First-principles data

crystal & case & theory & remark & Φ_(surface+adsorbate) [eV] \\
\hline
Ru(0001), with a quarter layer of O in hcp hollows (2×2) & reacted Br2 (split into 2 × Br (on Ru)), coverage 0.99 per nm² & r2SCAN on r2SCAN+rVV10 geometries & other products may be lower & 4.99 \\